## PdAg (space group P21/m), on the lattice of AuAg
optB88-vdW results
DOS within ~0.2 eV of EF: 0.484 states/eV per atom
average band velocity magnitude at EF: 5.540 10⁵ m/s

## PdAu6Ga (space group I4/mmm)
HSE06 results
DOS within ~0.2 eV of EF: 0.247 states/eV per atom